Simulation summary

crystal & symmetry & method & V/N [Å³/atom] \\
\hline
TaPd$_2$Zn & #123 & r2SCAN meta-GGA & 15.0 \\